{"compound": "amorphous 78.7HfO2–12.4Y2O3–9SrO (mol%)", "method": "DFT (r2SCAN)", "remark": "a learned potential made the glass", "total dielectric constant (electronic + ionic)": 19.6}
{"compound": "a-Sb44In18Te38", "method": "r²SCAN with HSE06's shift", "remark": "a learned potential made the glass; this method failed a lab check: Tauc gap, between like materials", "calculated Tauc gap [eV]": 0.311}